First-principles data

Crystal; Case; Functional; Remark; Result
near-interfacial V_O defect with one H atom added, a-La₂O₃ on a-SiO₂; 1.8 Å into the a-La₂O₃ from interface 1; HISS; "one site in one model; the glass itself may hold the carrier; the same calculation in HSE06 missed its lab check"; "thermodynamic transition level ε(+1/0) relative to the valence band maximum of amorphous La₂O₃ 4.70 eV; thermodynamic transition level ε(0/-1) relative to the valence band maximum of amorphous La₂O₃ 4.91 eV"
near-interfacial V_O defect with one H atom added, a-La₂O₃ on a-HfO₂; 0.5 Å into the a-HfO₂ from interface 1; TASK; "one site in one model; the same calculation in HSE06 missed its lab check"; thermodynamic transition level ε(+1/-1) relative to the valence band maximum of amorphous La₂O₃ 3.69 eV